## CaScNi2As2 (space group No. 194)
r2SCAN results
C_abs/V of a small sphere in water (400–700 nm): 14 μm²/μm³
C_abs/V of a small sphere in water (700–1350 nm): 6.7 μm²/μm³

## C7H15F6N2O2P (space group P21)
r2SCAN+rVV10 results
formation energy from the elements: -0.84 eV per atom

## CsTlSbF5 (space group No. 63)
r2SCAN results
NN Sb–F separation: 1.95 Å
NN Tl–F separation: 2.86 Å
NN Cs–F separation: 2.93 Å

## SrMg2Ag3 (space group No. 63)
r2SCAN results
reflectance at a wavelength of 450 nm: 71 %
reflectance at a wavelength of 550 nm: 77 %
reflectance at a wavelength of 633 nm: 80 %
reflectance at a wavelength of 650 nm: 80 %

## LaAgAu2Ga2 (space group P-3m1)
r2SCAN results
second-order elastic constant C11: 165 GPa
second-order elastic constant C12: 91.8 GPa
second-order elastic constant C13: 63.8 GPa
second-order elastic constant C33: 118 GPa
second-order elastic constant C44: 28.9 GPa
second-order elastic constant C14: 8.9 GPa

## scandium(III) sulfate (space group No. 167)
HSE06 results
calculated VBM–CBM gap: 6.55 eV

## Mg3Fe3O8 (space group R-3m)
r2SCAN+U results
Re(ε) at 633 nm: 3.4
imaginary dielectric function ε2(633 nm): 1.4

## PtZn8 (space group No. 139)
r2SCAN results
hyperbolic spectral bandwidth Δ(ħω): 0.00 eV
average interband dielectric loss factor ε″ over the 800–2500 nm band: 57

## Sc4NiRh2Zn (space group No. 166)
r2SCAN results
hyperbolic spectral bandwidth Δ(ħω): 0.00 eV
average interband dielectric loss factor ε″ over the 800–2500 nm band: 30

## high-temperature lanthanum borate
r2SCAN results
lanthanum electric field gradient (Vzz): -10.6 ×10²¹ V/m²
EFG asymmetry (La): 0.16
absolute value of the nuclear quadrupole coupling constant of lanthanum: 52.8 MHz
highest zero-field quadrupole resonance frequency of the La nuclei: 11.3 MHz
boron electric field gradient (Vzz): 2.67 ×10²¹ V/m²
EFG asymmetry (B): 0.02

## Ba4Zn3Si (space group No. 25)
r2SCAN results
mean atomic volume: 33.8 A^3/atom

## M'-terbium tantalate
r2SCAN results
B/G: 2.11
longitudinal acoustic velocity: 5.46 km/s
vt: 2.94 km/s
average sound velocity: 3.28 km/s
characteristic Debye temperature Θ: 423 K
minimum lattice thermal conductivity: 1.2 W/(m·K)

## Co4Ni15Ir (space group P4/mmm)
r2SCAN results
Ir magnetic moment: 0.70 Bohr magnetons

## LaY2Rh2 (space group No. 63)
r2SCAN results
C_abs/V of a small sphere in water (400–700 nm): 14 μm²/μm³
C_abs/V of a small sphere in water (700–1350 nm): 5.9 μm²/μm³

## MnPt6Ga (space group P4/mmm)
r2SCAN results
g(EF): 0.80 per eV per atom

## Mg5HfIr6 (space group No. 65)
r2SCAN results
average QTAIM charge of Mg: 1.62 e
average QTAIM charge of Hf: 1.80 e
average QTAIM charge of Ir: -1.65 e

## Ta9O21(PO4) (space group I-4)
r2SCAN results
average QTAIM charge of Ta: 3.07 e
average QTAIM charge of P: 3.90 e
average QTAIM charge of O: -1.26 e

## Li2BiIrO6 (space group No. 146)
r2SCAN results
Curie point Tc: 279 K
magnetic transition temperature from mean-field theory (MFT): 349 K
Curie-Weiss temperature θCW: 349 K
energy span of the magnon dispersion: 117 meV
quadratic spin-wave dispersion coefficient: 431 meV Å²
exchange stiffness A: 3.2 pJ/m

## NbVGe4 (space group No. 12)
r2SCAN results
unscreened free-electron (Drude) plasma energy: 4.90 eV
minimum unscreened ħω_p over polarizations: 3.98 eV
lowest plasmon energy ħω_pl: 19.25 eV
solar energy absorption of an opaque layer: 43 %
fraction of daylight transmitted by a 10-nm-thick film: 16 %
hyperbolic spectral bandwidth Δ(ħω): 0.00 eV

## PdPtAuB (space group R3m)
r2SCAN results
modulus of rigidity (G): 40.8 GPa
Young's modulus of elasticity: 113 GPa
ν: 0.39
calculated density: 14.7 g/cm³
bulk modulus of elasticity: 165 GPa
universal anisotropy: 0.60

## He (space group Fm-3m)
r2SCAN+rVV10 results
average Bader volume per He atom: 10.1 Å3

## C15 Laves phase CeMg2 (space group No. 227)
r2SCAN results
g(EF): 0.94 per eV per atom

## ordered K0.5Na0.5CaBi (space group No. 99)
r2SCAN+rVV10 results
average QTAIM charge of K: 0.75 e
average QTAIM charge of Na: 0.83 e
average QTAIM charge of Ca: 1.34 e
average QTAIM charge of Bi: -2.13 e

## Rb2BaNpTe4 (space group No. 10)
HSE06 results
calculated VBM–CBM gap: 1.02 eV

## Zr6RuIr5 (space group No. 10)
r2SCAN results
interband imaginary permittivity ε″ at 0.5 eV: 59
interband imaginary permittivity ε″ at 0.75 eV: 46
interband imaginary permittivity ε″ at 1 eV: 32
interband imaginary permittivity ε″ at 1.25 eV: 32
interband imaginary permittivity ε″ at 1.5 eV: 28
interband imaginary permittivity ε″ at 2 eV: 23

## Ca2Ni3Ge (space group No. 194)
r2SCAN results
absolute value of the nuclear quadrupole coupling constant of nickel: 9.88 MHz
highest zero-field quadrupole resonance frequency of the Ni nuclei: 4.95 MHz
germanium electric field gradient (Vzz): 0.11 ×10²¹ V/m²
EFG asymmetry (Ge): 0.00
absolute value of the nuclear quadrupole coupling constant of germanium: 0.515 MHz
highest zero-field quadrupole resonance frequency of the Ge nuclei: 0.086 MHz

## Au3AlBi (space group No. 2)
HSE06 results
calculated VBM–CBM gap: 0.00 eV

## La2NiRh4Sb3 (space group No. 115)
r2SCAN results
formation energy from the elements: -0.81 eV per atom

## Ba2LaGaSe5 (space group No. 2)
r2SCAN+rVV10 results
second-order elastic constant C24: 1.4 GPa
second-order elastic constant C25: -0.2 GPa
second-order elastic constant C26: 3.4 GPa
second-order elastic constant C34: 1.7 GPa
second-order elastic constant C35: 1.8 GPa
second-order elastic constant C36: 3.3 GPa

## MgAg7Al4 (space group P-3m1)
r2SCAN results
hyperbolic spectral bandwidth Δ(ħω): 0.00 eV
average interband dielectric loss factor ε″ over the 800–2500 nm band: 11

## ScZrGe (space group No. 129)
r2SCAN results
unscreened free-electron (Drude) plasma energy: 3.03 eV
minimum unscreened ħω_p over polarizations: 1.88 eV
lowest plasmon energy ħω_pl: 16.16 eV
solar energy absorption of an opaque layer: 48 %
fraction of daylight transmitted by a 10-nm-thick film: 21 %
hyperbolic spectral bandwidth Δ(ħω): 0.00 eV

## TlNpS2F (space group P21/m)
r2SCAN+rVV10 shifted to the HSE06 gap results
calculated absorption onset energy minus bandgap: 0.12 eV
direct optical absorption onset E_onset at 10 μm⁻¹: 2.47 eV
absorption coefficient at 589 nm from direct transitions: 0.00 per μm
ideal solar cell efficiency for a 0.5 μm thick absorber with direct absorption only: 16.7 %